| crystal | symmetry | system | theory | lattice parameter a [Å] | average distance from the dopant site to its 8 nearest neighbors [Å] | relative change in volume per atom [%] |
|---|---|---|---|---|---|---|
| D03 Fe3Ga | Fm-3m | Hg substituting for Ga, 1 in 8 | DFT-r2SCAN | 5.834 | 2.597 | 2.049 |